DFT results

compound, space group, case, functional, remark, result
Sb2SeTe2, -, "ultrathin sheet, +4.8% biaxial strain in its plane", hybrid DFT (HSE06), -, computed Eg 0.55 eV
La2FeAlO6, "P4/mmm, #123", -, DFT (r2SCAN), doubtful: it includes the strain energy of another functional's geometry, ΔEf -3.13 eV per atom